Computed values

Within transition-state theory on r2SCAN+rVV10 (no better than guessing on published processes), the initial uptake of bis(cyclopentadienyl)ruthenium after the inhibitor trimethoxy(propyl)silane (100 Pa; a layer with a one-molecule gap in each cell wherever it stays) on bare TiN(100) versus amorphous SiO2 with 4.1 OH per nm² (precursor at 10 Pa) (remark: this method missed its lab check on sticking probabilities; first steps on ideal surfaces, not a film's selectivity; one patch of a glass that a learned potential made; the slab has a lower form; this approach missed its lab check on selectivity; uptake on TiN(100) may be too high) is found to have a lg of the uptake rate on TiN(100) relative to that on SiO2, at 150 °C of 17.5.